| formula | symmetry | system | theory | E_surf [J/m2] |
|---|---|---|---|---|
| CuHg2BSe4 | I-4 | (100) surface | r2SCAN | 0.28 |
| hexagonal TaB2 | - | (11-22) surface | r2SCAN | 1.71 |